According to r²SCAN+rVV10, an F atom (bonded to W; one of 4 alike) of gaseous tetrafluorooxotungsten (WOF4) (isolated molecule) has a bond length F-W of 1.85 Å.
At the r²SCAN+rVV10 level, an F atom (in C2H5F4W; bonded to W) of the adsorbed product of the step O-WF5* + BEt3 → O-WEtF4* + BEt2F (earlier: WF6 binds at O-H and loses F as HF) on hydroxylated α-cristobalite SiO2(101) (single silanols, 4.9 OH/nm²) (surface coverage 0.61 nm⁻²) (remark: the product may have lower forms) shows a bond length F-W of 1.84 Å and a height above the adsorbate-free surface's top heavy atom of 2.4 Å.
According to r²SCAN+rVV10, an F atom (in F5H5HfN3W; bonded to W; accepting an H bond from N; one of 3 alike) of the adsorbed product of the step Hf-N-H* + WF6 → Hf-N-WF5* + HF (earlier: HfCl4 binds at N-H and loses Cl as HCl, then NH3 replaces the grafted group's Cl with NH2, releasing HCl (three times)) on NH2- and NH-covered beta-phase Si3N4(0001) (6.0 and 6.0 per nm², respectively) (surface coverage 0.67 nm⁻²) (remark: the product may have lower forms) has a bond length F-W of 1.89 Å, a hydrogen-bond length from H to its acceptor (accepted from N) of 1.95 Å and a height above the adsorbate-free surface's top heavy atom of 3.7 Å.
At the r²SCAN+rVV10 level, an F atom (in F5W; bonded to W; accepting 2 H bonds from N; one of 4 alike) of the adsorbed product of the step N-H* + WF6 → N-WF5* + HF on AlN(10-10) surface with every topmost Al capped by one NH2 and every topmost N by one H (surface coverage 1.08 nm⁻²) (remark: the product may have lower forms) shows a bond length F-W of 1.98 Å, a shortest hydrogen-bond length from H to its acceptor (accepted from N) of 1.82 Å and a height above the adsorbate-free surface's top heavy atom of 0.7 Å.